Computed values

We ran HSE06 (relaxed in HSE06) on an O vacancy in amorphous In-Hf-Zn oxide (In:Hf:Zn = 3:1:2) (remark: a learned potential made the glass; probably too shallow; leaves out levels buried in the valence band; some of its traps are shallow in r2SCAN, and may ionise in a larger cell) and found that its standard deviation over sites of the occupied Kohn-Sham defect level, charge 0 is 0.38 eV. We ran HSE06 on H interstitial in 4:1:1 (In:Sn:Zn) amorphous In-Sn-Zn oxide (remark: a learned potential made the glass; not checked against measurements; leaves out levels buried in the valence band; some of its traps are shallow in r2SCAN, and may ionise in a larger cell) and found that its standard deviation over sites of the occupied Kohn-Sham defect level, charge -1, hydroxyl beside two trapped electrons is 0.45 eV. When H interstitial in 1:1:1 (In:Ga:Sn) amorphous In-Ga-Sn oxide is calculated with HSE06 (remark: a learned potential made the glass; not checked against measurements; leaves out levels buried in the valence band; some of its traps are shallow in r2SCAN, and may ionise in a larger cell), the standard deviation over sites of the occupied Kohn-Sham defect level, charge -1, hydroxyl beside two trapped electrons is 0.46 eV.